| Compound | Symmetry | Method | Magnetization M [Bohr magnetons per atom] |
|---|---|---|---|
| intermetallic Hf₅TaOs₄ | #123 | r2SCAN | 0.0 |
| iron germanide (FeGe₃) | #64 | r2SCAN | 0.0 |